Computed values

| compound | symmetry | case | functional | remark | result |
|---|---|---|---|---|---|
| CoRhHfSc | F-43m | iridium replacing rhodium (IrRh), 1 out of 8 | r²SCAN | - | density of states within about 0.4 eV of the Fermi level 0.395 states/eV per atom; spin polarisation near the Fermi level 50.65 %; net spin moment of the cell 8.258 μB; largest spin moment on one atom 1.444 μB |
| CuAu5Mn | P4/mmm | neutral interstitial carbon (C_i), supercell of 28 atoms | vdW-DF-cx | - | density of states within about 0.4 eV of the Fermi level 0.372 states/eV per atom; spin polarisation near the Fermi level -18.70 %; net spin moment of the cell 16.52 μB; largest spin moment on one atom 4.101 μB |
| SnAgY2 | P4/mmm | copper replacing silver (CuAg), 1 out of 8 | r²SCAN | - | density of states within about 0.4 eV of the Fermi level 0.604 states/eV per atom; spin polarisation near the Fermi level 21.64 %; net spin moment of the cell 3.902 μB; largest spin moment on one atom 0.169 μB |
| MoTa | P4mm | neutral vacancy on the molybdenum sublattice (VMo) (next to 9 Mo and 5 Ta), supercell of 24 atoms | r2SCAN+SOC | - | density of states within about 0.4 eV of the Fermi level 0.849 states/eV per atom |
| Al2Ta2Ti3C3 | R3m | tin replacing aluminum (SnAl) (next to 6 Al, 3 Ta and 3 Ti), 1 out of 8 | GGA-PBEsol | - | density of states within about 0.4 eV of the Fermi level 0.344 states/eV per atom |
| Ge4SiC | I-4m2 | - | AM05 | - | density of states within about 0.4 eV of the Fermi level 0.104 states/eV per atom |
| Sc5S6 | C2/m | molybdenum replacing scandium (MoSc) (site 3 of 3), 1 out of 15 | GAM | - | density of states within about 0.4 eV of the Fermi level 0.458 states/eV per atom |
| VFeCoGa | F-43m | Ge substituting for Ga, 12.5% Ge | r2SCAN+rVV10 | doubtful | density of states within about 0.4 eV of the Fermi level 0.561 states/eV per atom; spin polarisation near the Fermi level 8.29 %; net spin moment of the cell 8.768 μB; largest spin moment on one atom 1.476 μB |
| HfSi2 | C2/c | zinc replacing hafnium (ZnHf), 1 out of 10 | r2SCAN+SOC | - | density of states within about 0.4 eV of the Fermi level 0.211 states/eV per atom |
| L12 CrPt3 | Pm-3m | In substituting for Cr, 1 in 8 | HSE | - | density of states within about 0.4 eV of the Fermi level 0.727 states/eV per atom; spin polarisation near the Fermi level 29.95 %; largest spin moment on one atom 3.482 μB |
| InRh4Se8 | I-4m2 | sulfur replacing selenium (SSe) (4-fold site), 1 out of 16 | HSE | - | density of states within about 0.4 eV of the Fermi level 0.452 states/eV per atom |
| Pt4Ti3ZrSi4 | Pm | neutral vacancy on the platinum sublattice (VPt) (site 3 of 4), supercell of 24 atoms | rVV10 | - | density of states within about 0.4 eV of the Fermi level 0.506 states/eV per atom |
| Mg9InSn2 | P4/mmm | Zn substituting for In, 1 in 4 | DFT-LDA | - | density of states within about 0.4 eV of the Fermi level 0.354 states/eV per atom |
| Pd2Pt5Y | Pbam | zinc replacing palladium (ZnPd), 1 out of 8 | r2SCAN+SOC | - | density of states within about 0.4 eV of the Fermi level 0.829 states/eV per atom |
| Sn4Ru4Sr3 | I-43m | lead replacing tin (PbSn), 12.5% Pb-doped | r2SCAN+rVV10 | - | density of states within about 0.4 eV of the Fermi level 0.647 states/eV per atom |
| Sc3SiC | Pm-3m | germanium replacing silicon (GeSi), 1 out of 7 | r²SCAN | - | density of states within about 0.4 eV of the Fermi level 0.425 states/eV per atom |
| C54-TiSi2 | - | tungsten replacing silicon (WSi), 1 out of 24 | HISS+SOC | - | density of states within about 0.4 eV of the Fermi level 0.308 states/eV per atom |
| Pd7W | I4/mmm | - | HSE | - | density of states within about 0.4 eV of the Fermi level 0.530 states/eV per atom |
| NbK2Cl6 | P4/mnc | neutral vacancy on the chlorine sublattice (VCl) (1-fold site), supercell of 36 atoms | r2SCAN+D3(BJ)-ATM | - | density of states within about 0.4 eV of the Fermi level 0.807 states/eV per atom |
| Nb3TaC2 | Pmn21 | - | SG4 | - | density of states within about 0.4 eV of the Fermi level 0.385 states/eV per atom |
| Al3Rh4Mg | P4/mmm | neutral interstitial helium (He_i), supercell of 32 atoms | DFT-LDA | - | density of states within about 0.4 eV of the Fermi level 0.204 states/eV per atom |
| Ru2TaTi | Cmmm | iron replacing ruthenium (FeRu) (site 1 of 2), 1 out of 12 | r²SCAN | - | density of states within about 0.4 eV of the Fermi level 0.702 states/eV per atom; spin polarisation near the Fermi level 8.78 %; net spin moment of the cell 2.271 μB; largest spin moment on one atom 2.224 μB |
| W2C | P-31m | Sb substituting for W, 1 in 18 | rev-vdW-DF2 | - | density of states within about 0.4 eV of the Fermi level 0.522 states/eV per atom |
| TiZr4Hf3N8 | P3m1 | carbon replacing nitrogen (CN) (site 2 of 8), 12.5% C-doped | HSE | - | density of states within about 0.4 eV of the Fermi level 0.184 states/eV per atom |
| Co2Pt3Ni4 | C2/m | neutral Co-on-Pt antisite (next to 4 Co, 6 Ni and 2 Pt), 36-atom cell | GAM | - | density of states within about 0.4 eV of the Fermi level 1.147 states/eV per atom; spin polarisation near the Fermi level -73.77 %; net spin moment of the cell 33.62 μB; largest spin moment on one atom 2.029 μB |
| Ir3V | Pm-3m | niobium replacing vanadium (Nb_V), 1 out of 8 | DFT-LDA | - | density of states within about 0.4 eV of the Fermi level 0.637 states/eV per atom |
| AlB2-type MgB2 | P6/mmm | sodium replacing magnesium (NaMg), 1 out of 8 | r²SCAN | - | density of states within about 0.4 eV of the Fermi level 0.217 states/eV per atom |
| Ni3Co8Rh5 | P3m1 | - | GGA-PBEsol | - | density of states within about 0.4 eV of the Fermi level 1.177 states/eV per atom; spin polarisation near the Fermi level -28.21 %; shear modulus (Hill average) 117.6 GPa; Young's modulus (Hill average) 304.8 GPa; elastic constant C11 434.6 GPa; elastic constant C12 177.9 GPa |
| CaCuZnAl | R3m | neutral Al vacancy, 32-atom cell | r2SCAN+D4 | - | density of states within about 0.4 eV of the Fermi level 0.415 states/eV per atom |
| AgCuCl8 | C2 | - | DFT-LDA | - | density of states within about 0.4 eV of the Fermi level 0.427 states/eV per atom |
| GaPd2Mg | Fm-3m | neutral palladium on the magnesium site (PdMg), supercell of 32 atoms | GGA-PBEsol | - | density of states within about 0.4 eV of the Fermi level 0.402 states/eV per atom |
| Sn2AuSb | R3m | neutral tin interstitial (Sn_i), supercell of 28 atoms | HSE | doubtful: the cell, or its vacuum, may be too small for this result | density of states within about 0.4 eV of the Fermi level 0.385 states/eV per atom |